Simulation summary

PBE run on RuCoPtSi6 in P3m1, on the lattice of RuCoNiSi6 finished: nearest-neighbor distance averaged over all atoms = 2.314 Å, mean distance d_avg of the 8 nearest atoms from the Pt site = 2.444 Å
LDA run on alpha-NiS in P63/mmc, -0.75% uniaxial strain along [1-100] finished: D(E) averaged from about 0.2 eV below to about 0.2 eV above E_F = 0.600 states/eV per atom, mean carrier speed at the Fermi energy = 3.572 10⁵ m/s, energy relative to the unstrained structure = 0.185 meV per atom, σ_uniaxial (tensile > 0) = -0.783 GPa